At the HSE06 on r²SCAN+rVV10 geometries level, a substrate-free HfO2 film with a thickness of 8 cation layers, cut parallel to the (011) plane of the polar Pca21 crystal (polar axis: c, adsorbates: none) (remark: not checked against measurements; includes the effect of the field from its faces' net charge; it may have no barrier to the lower form; only metastable) shows a surface excess energy per unit area relative to the parent crystal, averaged over both sides of 1.723 J m⁻² and an energy above the bulk monoclinic (P21/c) polymorph of 571.7 meV per cation.

According to r²SCAN+rVV10, a free-standing (0001) film of 6 cation layers cut from wurtzite (P63mc) GaN (2×2 cell, with 4 × (Cl⁻ added on the positive face and H⁺ added on the negative face) per 35 Å² cell) (remark: not checked against measurements; the relaxation didn't fully converge; unsure, as the film's gap is nearly or fully closed in r2SCAN+rVV10; includes the effect of the field from its faces' net charge) has a surface excess energy per unit area relative to the parent crystal and gaseous HCl at 0 K, averaged over both sides of 0.206 J m⁻², a relative energy (bulk P63mc wurtzite plus free HCl at 0 K set to zero) of 37.7 meV per cation and a ΔE per surface charge pair added by HCl uptake, vs. the bare slab (negative if favorable) of -3.618 eV.